HSE06 hybrid DFT gives V_O defect in amorphous In-Ga-Zn oxide, In/Ga/Zn = 1/2/1 (model 3 (171 atoms/cell)) (remark: a learned potential made the glass; not checked against measurements; the RPA puts such levels lower in energy; corrected for the glass's own relaxation) a transition level below conduction band (+2/0, between each charge's most stable site) of -0.03 eV.
HISS predicts that an O vacancy holding two H in amorphous In-Ga-Zn oxide (In:Ga:Zn = 2:3:1) (mean over sites) (remark: a learned potential made the glass; not checked against measurements) has a transition level below conduction band (+2/0) of -0.11 eV and a transition level below conduction band (+2/0, after any downhill hop at each charge) of -0.10 eV.
HSE06 (relaxed in HSE06) predicts that Cl_O in a-InGaZnO<sub>4</sub> (cooling rate 3 K/ps) (original O-site coordination: 1 Zn + 2 In at 1.99, 2.03 and 2.05 Å, respectively) (remark: a learned potential made the glass; not checked against measurements; one site in one model; includes a lasting rearrangement of the glass) has a transition level below conduction band (+1/-1) of -0.67 eV.
HSE06 (relaxed in HSE06) predicts that H interstitial in amorphous In-Zn-O (In:Zn = 1:2) (model 5 (156 atoms/cell)) (remark: a learned potential made the glass; not checked against measurements; the RPA puts such levels lower in energy) has a transition level below conduction band (+1/-1, between each charge's most stable site, counting only the hydride at -1) of -1.14 eV and a transition level below conduction band (+1/-1, between each charge's most stable site) of -0.74 eV.
DD-PBE0 gives an interstitial O2 molecule in amorphous In-Ga-Zn oxide (In:Ga:Zn = 2:1:3) (at a site beside a void where it rests at charge 0 as a triplet O2 molecule, with O bonded to Zn at 2.32 Å, and O bonded to Zn at 2.35 Å) (remark: a learned potential made the glass; not checked against measurements, and a related check on crystals missed; one site in one model; includes a lasting rearrangement of the glass) a transition level below conduction band (0/-2) of 1.26 eV and a transition level below conduction band (0/-1) of 1.29 eV.
r2SCAN meta-GGA gives interstitial O in amorphous In-Ga-Zn oxide (In:Ga:Zn = 5:1:6) (at a site where it rests at charge 0 as a peroxide ion, with O bonded to Ga at 1.88 Å, Zn at 1.98 Å, and O bonded to Zn at 1.98 Å, Zn at 2.01 Å) (remark: a learned potential made the glass; not checked against measurements, and a related check on crystals missed; a single hole may be bound too weakly; one site in one model; includes a lasting rearrangement of the glass) a transition level below conduction band (0/-1) of 0.36 eV, a transition level below conduction band (-1/-2) of 0.74 eV, a transition level above valence band (0/-1) of 0.61 eV and a transition level above valence band (-1/-2) of 0.23 eV.
HSE06 (relaxed in HSE06) predicts that N on O's site in amorphous In-Ga-Zn oxide (In:Ga:Zn = 3:2:1) (at an O site originally bonded to Ga at 1.91 Å, In at 2.17 Å, In at 2.21 Å, Zn at 2.24 Å) (remark: a learned potential made the glass; not checked against measurements, and a related check on crystals missed; one site in one model) has a transition level below conduction band (+1/0) of 1.07 eV, a transition level below conduction band (0/-1) of 0.95 eV, a transition level above valence band (+1/-1) of 1.48 eV, a transition level above valence band (+1/0) of 1.42 eV and a transition level above valence band (0/-1) of 1.54 eV.
r2SCAN meta-GGA gives O interstitial in amorphous In-Ga-O (In:Ga = 1:5) (site relaxing to a peroxide at q = 0, first O: d(O–Ga) = 1.85, 2.34 Å, second O: d(O–Ga) = 1.96 Å, d(O–In) = 2.18 Å) (remark: a learned potential made the glass; not checked against measurements, and a related check on crystals missed; the RPA puts such levels lower in energy; one site in one model; includes a lasting rearrangement of the glass) a transition level below conduction band (0/-2) of 1.29 eV.